First-principles data

spinel Y2MgS4 in Fd-3m, substitutional aluminum on the magnesium site (Al(Mg)) by r2SCAN with HSE06 band edges (remark: further charges may be stable) → transition level above valence band (+1/0) 2.74 eV, transition level below conduction band (+1/0) 0.04 eV
Ba3InSe4Br in I4/mcm, vacant barium site (Va(Ba)), site 8h at 0.15 0.65 0 by r2SCAN+rVV10 with HSE06 band edges (remark: further charges may be stable) → transition level above valence band (+2/0) 0.64 eV, transition level below conduction band (+2/0) 2.51 eV, transition level above valence band (0/-1) 0.72 eV, transition level below conduction band (0/-1) 2.43 eV, transition level above valence band (-1/-2) 0.90 eV, transition level below conduction band (-1/-2) 2.25 eV
chalcopyrite CdSiSb2, silicon antisite on the antimony site (Si(Sb)) by hybrid DFT (HSE06) → transition level above valence band (0/-1) 0.01 eV, transition level below conduction band (0/-1) 0.93 eV
alpha-MgAgSb, vacant antimony site (Va(Sb)) by r2SCAN with HSE06 band edges (remark: further charges may be stable) → transition level above valence band (+1/0) 0.29 eV, transition level below conduction band (+1/0) 0.00 eV